[r²SCAN-D4//ωB97X-D3(BJ)] gas-phase reaction Al(CH₃)₃ + HCl → Al(CH₃)₂Cl + CH₄: reaction enthalpy at 298 K = -178.6 kJ/mol
[ωB97M-V//PBE0-D3(BJ)] gas-phase reaction AlH2(dmap) → AlH2(CH3N(CH2)CH3) + CH3CHO, dmap: 1-dimethylamino-2-propoxide (remark: not checked against measurements): reaction enthalpy at 298 K = 250.4 kJ/mol
[r²SCAN-D4//PBE0-D3(BJ)] gas-phase reaction P(NEtMe)3 + NH3 → P(NH2)(NEtMe)2 + HNEtMe (remark: not checked against measurements): reaction enthalpy at 298 K = 6.0 kJ/mol
[PW6B95-D3(BJ)//ωB97X-D3(BJ)] bimolecular gas-phase abstraction step H + In(CH₃)₃ → In(CH₂)(CH₃)₂ + H₂: reaction enthalpy at 298 K = -13.3 kJ/mol
[ωB97M-V//PBE0-D3(BJ)] gas-phase reaction SeEt2 + H2O → SeEt(OH) + C2H6 (remark: not checked against measurements): reaction enthalpy at 298 K = 56.3 kJ/mol, Gibbs energy of reaction at 298 K and 1 bar = 53 kJ/mol, Gibbs energy of reaction at 500 K and 1 bar = 50 kJ/mol, Gibbs energy of reaction at 700 K and 1 bar = 48 kJ/mol
[ωB97M-V//ωB97X-D3(BJ)] vapor-phase SiH₂ insertion into a bond of SiCl(CH₃)₃ producing CH₃Si(CH₃)₂SiH₂Cl: reaction enthalpy at 298 K = -190.4 kJ/mol, Gibbs energy of reaction at 100 °C and 1 bar = -135.8 kJ/mol, Gibbs energy of reaction at 200 °C and 1 bar = -120.4 kJ/mol, Gibbs energy of reaction at 300 °C and 1 bar = -105.0 kJ/mol, Gibbs energy of reaction at 400 °C and 1 bar = -89.6 kJ/mol
[rev-vdW-DF2//PBE0-D3(BJ)] the gas-phase reaction CH2CCHC(CH2)OH → CH2CCHC(CH2)O + H (remark: not checked against measurements): reaction enthalpy at 298 K = 348.1 kJ/mol
[PBE0-D3(BJ)//ωB97X-D3(BJ)] the gas-phase ligand exchange SiBr4 + Al(CH3)3 → SiBr3CH3 + Al(CH3)2Br (remark: not checked against measurements): reaction enthalpy at 298 K = -110.7 kJ/mol
[ωB97M-V//ωB97X-D3(BJ)] the gas-phase protolysis TaBr5 + HCl → TaBr4Cl + HBr (remark: this method missed its lab check on transition metals' reaction enthalpies): reaction enthalpy at 298 K = -4.8 kJ/mol, Gibbs energy of reaction at 100 °C and 1 bar = -8.1 kJ/mol, Gibbs energy of reaction at 200 °C and 1 bar = -9.2 kJ/mol, Gibbs energy of reaction at 300 °C and 1 bar = -10.3 kJ/mol, Gibbs energy of reaction at 400 °C and 1 bar = -11.4 kJ/mol
[ωB97M-V//PBE0-D3(BJ)] gas-phase reaction Ti(NMe2)3(O2CH) → TiH(NMe2)3 + CO2 (remark: not checked against measurements): reaction enthalpy at 298 K = 153.3 kJ/mol, Gibbs energy of reaction at 298 K and 1 bar = 110 kJ/mol, Gibbs energy of reaction at 500 K and 1 bar = 79 kJ/mol, Gibbs energy of reaction at 700 K and 1 bar = 48 kJ/mol
[PBE0-D3(BJ)] gas-phase reaction MgCp2 + H2O → MgCp(OH) + CpH (remark: not checked against measurements): reaction enthalpy at 298 K = 46.4 kJ/mol, reaction entropy at 298 K and 1 bar = 54 J/(mol K)
[CCSD(T)//PBE0-D3(BJ)] gas-phase reaction GeH3(SiH3) → GeH2 + SiH4 (remark: not checked against measurements): reaction enthalpy at 298 K = 161.7 kJ/mol
[RPBE//PBE0-D3(BJ)] gas-phase reaction Al(N(CH3)2)2Br → Al(N(CH3)2)2 + Br (remark: not checked against measurements): reaction enthalpy at 298 K = 391.0 kJ/mol
[r²SCAN-D4//PBE0-D3(BJ)] gas-phase reaction Ir(C5Me5)(CO)2 + NH3 → Ir(NH2)(CO)2 + C5Me5H (remark: not checked against measurements): reaction enthalpy at 298 K = 149.4 kJ/mol
[PW6B95-D3(BJ)//ωB97X-D3(BJ)] gas-phase abstraction reaction of Al(CH₃)₂Cl with SiCl₃ to give Al(CH₃)₂ and SiCl₄: reaction enthalpy at 298 K = 60.2 kJ/mol
[PBE0-D3(BJ)] gas-phase reaction Al(C2H5)2(dmap) → Al(C2H5)(dmap) + C2H5, dmap: 1-dimethylamino-2-propoxide (remark: not checked against measurements): reaction enthalpy at 298 K = 320.6 kJ/mol, reaction entropy at 298 K and 1 bar = 196 J/(mol K)
[ωB97M-V//ωB97X-D3(BJ)] protonolysis reaction ScCl₃ + HN(CH₃)₂ → Sc(N(CH₃)₂)Cl₂ + HCl in the gas phase (remark: this method missed its lab check on transition metals' reaction enthalpies): reaction enthalpy at 298 K = 78.8 kJ/mol, Gibbs energy of reaction at 100 °C and 1 bar = 85.0 kJ/mol, Gibbs energy of reaction at 200 °C and 1 bar = 86.8 kJ/mol, Gibbs energy of reaction at 300 °C and 1 bar = 88.5 kJ/mol, Gibbs energy of reaction at 400 °C and 1 bar = 90.1 kJ/mol
[ωB97M(2)//PBE0-D3(BJ)] the gas-phase reaction Sr(NEt2)2 → SrH(NEt2) + EtN=CHMe (remark: not checked against measurements): reaction enthalpy at 298 K = 156.7 kJ/mol
[r²SCAN-D4//PBE0-D3(BJ)] gas-phase reaction TaCl4(NEt2) → TaHCl4 + EtN=CHMe (remark: not checked against measurements): reaction enthalpy at 298 K = 193.6 kJ/mol
[r²SCAN-D4//ωB97X-D3(BJ)] gas-phase ligand exchange between TaF₅ and SiH₂Cl₂ to form TaClF₄ and SiH₂ClF (remark: not checked against measurements): reaction enthalpy at 298 K = -13.8 kJ/mol
[r²SCAN-D4//PBE0-D3(BJ)] the gas-phase reaction PH2(NHMe) → PH + MeNH2 (remark: not checked against measurements): reaction enthalpy at 298 K = 202.0 kJ/mol
[ωB97M(2)//PBE0-D3(BJ)] gas-phase reaction SnMe3(OiPr) → SnHMe3 + Me2CO (remark: not checked against measurements): reaction enthalpy at 298 K = 83.0 kJ/mol
[rev-vdW-DF2//PBE0-D3(BJ)] gas-phase reaction Al(N(CH3)2)2(hfac) → AlH(N(CH3)2)(hfac) + CH3NCH2, hfac: hexafluoroacetylacetonate (remark: not checked against measurements): reaction enthalpy at 298 K = 154.3 kJ/mol
[PBE0-D3(BJ)] gas-phase reaction AlCl2(NHiPr) → AlHCl2 + HN=CMe2 (remark: not checked against measurements): reaction enthalpy at 298 K = 176.3 kJ/mol, reaction entropy at 298 K and 1 bar = 175 J/(mol K)
[PW6B95-D3(BJ)//ωB97X-D3(BJ)] gas-phase reaction HF + Si(OH)(OSiH3)3 → H2O + SiF(OSiH3)3, second reactant: a molecular model of a lone silanol; surface modeled: silica (remark: not checked against measurements): reaction enthalpy at 298 K = -41.1 kJ/mol
[r²SCAN-D4//PBE0-D3(BJ)] gas-phase reaction Co(acac)3 + H2 → CoH(acac)2 + Hacac, acac: acetylacetonato (remark: not checked against measurements): reaction enthalpy at 298 K = 116.4 kJ/mol
[r²SCAN-D4//ωB97X-D3(BJ)] gas-phase reaction HfCp2Cl2 + SiH(OSiH3)3 → Hf(Si(OSiH3)3)Cp2Cl + HCl, second reactant: a molecular model of a hydride; surface modeled: silica (remark: not checked against measurements): reaction enthalpy at 298 K = 156.9 kJ/mol
[ωB97M(2)//PBE0-D3(BJ)] gas-phase reaction Ni(iPr-dad)2 → Ni(CH3CH(CH3)NCHCHNCHCH3)(iPr-dad) + CH3, iPr-dad: 1,4-diisopropyl-1,4-diazabutadiene (remark: not checked against measurements; a ground state's spin is unsure): reaction enthalpy at 298 K = 226.4 kJ/mol
[PBE0-D3(BJ)] gas-phase reaction Ti(NMe2)4 + NH3 → Ti(NH2)(NMe2)3 + HNMe2 (remark: not checked against measurements): reaction enthalpy at 298 K = 13.7 kJ/mol, reaction entropy at 298 K and 1 bar = 37 J/(mol K)
[r²SCAN+rVV10//PBE0-D3(BJ)] the gas-phase reaction CoI2 → CoI + I (remark: not checked against measurements; spin-orbit coupling is treated only roughly): reaction enthalpy at 298 K = 296.1 kJ/mol
[r²SCAN-D4//PBE0-D3(BJ)] gas-phase reaction AlH2(CF3) → AlH + CHF3 (remark: not checked against measurements): reaction enthalpy at 298 K = 112.1 kJ/mol
[CCSD(T)//PBE0-D3(BJ)] gas-phase reaction CHCCHCCF2 → CHCCCCF2 + H: reaction enthalpy at 298 K = 347.4 kJ/mol